According to hybrid DFT (HSE06), the Si(Ga)–V(Ga) complex in zincblende GaAs (charge -1, spin 1/2, about C1 symmetry, nucleus: As with 3 Ga at 2.45 Å, with the most spin) (remark: the isotropic part lacks core polarization; in a test radical the isotropic part was over 25% off the all-electron value) has a principal ⁷⁵As hyperfine value (smallest in size) of 283 MHz, a principal ⁷⁵As hyperfine value (middle in size) of 285 MHz and a principal ⁷⁵As hyperfine value (largest in size) of 741 MHz.